First-principles data

single In atom adsorbed on TiN(111) with a complete F overlayer at the bulk-continuation N sites
functional: rev-vdW-DF2
remark: the same calculation in r2SCAN+rVV10 missed its lab check on barriers; an idealized termination
lowest-barrier direction's hop activation energy: 0.056 eV

isolated Bi adatom on the bare NiAl(110) surface
functional: r2SCAN+rVV10
remark: this method missed its lab check on barriers
lowest-barrier direction's hop activation energy: 0.472 eV
E_d (hopping, second easiest direction): 0.567 eV